Calculated properties

- tetragonal VRuNi2 (P4/mmm): GGA-PBEsol volume 12 Å³ per atom
- Fe4Ir (I4/m), +3% uniaxial strain along [110]: HSE net moment 2.6 μB per atom
- Cd3MgS3Te (R3m): r²SCAN mean electron mass 0.18 electron masses
- rhombohedral Hf2WAl3 (R-3m): PET-OMAD-S (machine-learned potential) lowest optical phonon at the zone centre (negative if imaginary) 86.32 cm⁻¹
- Cs2PuCl6 (P-3m1): HSE06+SOC largest spin moment on one atom 3.638 μB, largest orbital moment on one atom, in size 4.176 μB
- monoclinic AlCl2I (C2/m), at the lattice parameters of GaCl2I: LDA calculated smallest direct gap 3.637 eV
- tetragonal LiZn2GaPb (I-4m2): GGA-PBEsol energy of formation 0.1 eV per atom
- rhombohedral BeHgZn2S4 (R3m): MACE-MPA-0 (machine-learned potential) lowest optical phonon at the zone centre (negative if imaginary) 32.23 cm⁻¹
- monoclinic Zr2N2O (C2/m): HSE (remark: doubtful: two programs disagree under PBEsol) energy of formation -2.2 eV per atom
- hexagonal BaMgPH (P63mc): r²SCAN static permittivity 12
- CdHg3SSe3 (Pm): HISS calculated band gap 0.7 eV
- hexagonal Ti4GaSnN2 (P-6m2): WC (remark: doubtful: it includes the strain energy of another functional's geometry) energy of formation -1.2 eV per atom